Within DFT-PBE, HoCo4B4 (P42/nmc) (remark: 4f moments left out) is found to have a net magnetization of 0.00 Bohr magnetons per atom. Within DFT-r2SCAN, Fe3Ir4Al (P-3m1) (remark: the magnetic order is undecided) is found to have a maximum local magnetic moment of 3.40 μB, an abs((N_↑ − N_↓)/(N_↑ + N_↓)) at E_F of 8 % and an energetic preference for ferromagnetism over the lowest-lying alternative ordering of -128 meV per magnetic atom.